r2SCAN+rVV10 gives the band of the O-H stretch of hydrogen-bonded OH bonded to Si (one mode per cell) at the reacting site after the step O-Ru(C5H5)* + H2O → O-Ru(OH)* + CpH (earlier: RuCp2 binds at O-H and loses Cp as CpH) on Q³ α-cristobalite SiO2(101) surface (4.9 SiOH nm⁻²) (1.6 nm² cell) (remark: such values missed their lab check in r2SCAN+rVV10; the product may have lower forms) a harmonic frequency of 3307 cm-1 and a harmonic frequency ω of the deuterated analog (D for H) of 2417 cm-1.